First-principles data

K$_2$MgGeO$_4$ (I$\bar{4}$, no. 82) was studied in HSE06+BSE, where its binding energy of the lowest direct exciton equals 1.085 eV and its refractive index at 589 nm with excitons equals 1.746.
K2GeBr4 (C2/m) was studied in DFT-LDA, where its volume equals 28.8 Å³ per atom.
Within DFT (r2SCAN), LaYPt$_2$ (Amm2, no. 38) (-0.8% biaxial strain in the (001) plane) is found to have a density of states within about 0.2 eV of the Fermi level of 0.668 states/eV per atom, a mean Fermi velocity of 4.818 10⁵ m/s, an energy relative to the unstrained cell of 1.271 meV/atom and a mean in-plane stress, positive in tension of -1.053 GPa.
MgHfF6 (Fm-3m) was studied in SCAN+rVV10, where its electron effective mass equals 0.62 electron masses.